Calculated properties

## a-InGaZnO4 at a low density of 5.53 g/cm³, Zn atom (with a share of the trapped electrons; neighbours O at 1.97 and 2.07 Å; H at 1.93 Å; nearest metal In at 2.64 Å; 1.93 Å from the defect) at an O vacancy holding one H (charge -1; as H on metal; the missing O was bonded to 1 Ga and 2 Zn; nearest metals Ga at 1.8 Å, Zn at 2.1 Å, Zn at 2.6 Å, In at 2.9 Å and Ga at 3.1 Å)
HSE06 ΔSCF on r2SCAN geometries results
remark: not checked against measurements; a learned potential made the glass; the structure isn't a minimum in HSE06; it may ionize in a larger cell; metals trap two of the electrons, and in HSE06 such forms are almost never as stable as charge +1; includes a lasting rearrangement of the glass; without the cell's charged background, about 0.2 eV higher per unit of positive charge
E_B(Zn 2p) − ⟨E_B(Zn 2p, defect-free film)⟩: 0.11 eV